DFT results

| compound | symmetry | theory | formation energy [eV per atom] | lab value |
|---|---|---|---|---|
| monoclinic K5Ti6Te12 | C2/m | r²SCAN+rVV10 | -1.0 | - |
| monoclinic Mn2O3 | C2/c | r²SCAN+U | -2.0 | Mn2O3 (phase not stated): formation enthalpy = -960 kJ/mol (298 K) |
| orthorhombic SrZnBeN2 | Fmmm | r2SCAN | -0.7 | - |
| MgMn2GaGe2 | P4mm | r2SCAN | -0.2 | - |
| orthorhombic LaLuTe3 | Fddd | r²SCAN+rVV10 | -1.6 | - |
| triclinic Na2Cd3S6 | P1 | r²SCAN+rVV10 | -0.7 | - |
| monoclinic CuMoS2 | P2_1/c | r²SCAN+rVV10 | -0.7 | - |
| hexagonal MgBe2AlP3 | P6_3 | r2SCAN | -0.5 | - |
| triclinic Zn3(PO4)2 | P-1 | r2SCAN | -2.1 | Zn3(PO4)2 (phase not stated): formation enthalpy = -2892 kJ/mol (298 K) |
| monoclinic HfSi2N4 | C2/c | r2SCAN | -1.4 | - |
| monoclinic NiSn2O5 | Pm | r²SCAN+U+rVV10 | -1.8 | - |
| Mg2HfAs | P4/nmm | r²SCAN+rVV10 | -0.4 | - |
| monoclinic V2Pd4Au | C2/m | r2SCAN | -0.3 | - |
| InNb3O6 | Immm | r2SCAN | -2.4 | - |
| orthorhombic LiHoCdP2 | Pnma | r2SCAN | -0.9 | - |
| LiMn2FeO4 | Ama2 | r²SCAN+U | -1.9 | - |
| AgMn2AlTe4 | P-4m2 | r²SCAN+rVV10 | -0.4 | - |
| monoclinic TiNbNi2 | Pm | r2SCAN | -0.3 | - |
| orthorhombic BiCuNi2O6 | Pnma | r²SCAN+U+rVV10 | -1.0 | - |
| monoclinic Sr2YbTaO6 | P2_1/c | r2SCAN | -3.4 | - |
| tetragonal CuBe2O3 | P4_2/mmc | r²SCAN+U | -2.3 | - |
| rhombohedral Li3In2Se4F | R-3m | r2SCAN | -1.3 | - |
| BaPdSc2O6 | P312 | r2SCAN | -2.6 | - |
| trigonal Ca2La2O5 | P-3 | r2SCAN | -3.4 | - |
| trigonal Eu2LuS3 | P-3m1 | r2SCAN | -2.3 | - |
| monoclinic WCuSi2 | P2_1 | r2SCAN | 0.0 | - |
| CuGeTe2 | I-42d | r2SCAN | 0.0 | - |
| orthorhombic YCu2Si | Pnma | r2SCAN | -0.4 | - |
| monoclinic SrCu2Sn2Bi4 | P2_1/m | r2SCAN | -0.2 | - |
| Sc5CoSn3 | P63/mcm | r2SCAN | -0.6 | - |
| tetragonal MgPt4Hg3 | I4/mmm | r2SCAN | -0.2 | - |
| monoclinic FeNi4AsTe2 | Pc | r2SCAN | -0.1 | - |